First-principles data

[harmonic transition-state theory on optB88-vdW//rev-vdW-DF2] the reaction SiH3N(CH3)2* → SiH2N(CH3)2* + H* on Ru/Si-terminated CsCl-type RuSi(110) precovered with 14.4 Si per nm², 0.97 nm² cell (remark: the same calculation in rev-vdW-DF2 missed its lab check on clean surfaces' barriers; the surface itself rearranges; may be too fast, as any rise to the separated fragments isn't counted): log10 of the forward rate constant in s⁻¹ (200 °C) = 4.6, log10 of the forward rate constant in s⁻¹ (300 °C) = 6.0, log10 of the forward rate constant in s⁻¹ (400 °C) = 7.1, log10 of the reaction probability per collision from the gas (300 °C) = -5.5
[transition-state theory on RPBE with r2SCAN+rVV10's prefactor] isolated Mg adatom at the A-type step (square microfacet) of Al(111) (remark: the same calculation in r2SCAN+rVV10 missed its lab check on barriers): rate per path of hopping along the step's foot (25 °C) = 2.3e+09 s⁻¹, rate per path of hopping along the step's foot (100 °C) = 1e+10 s⁻¹, rate per path of hopping along the step's foot (250 °C) = 5.9e+10 s⁻¹, rate per path of hopping along the step's foot (400 °C) = 1.5e+11 s⁻¹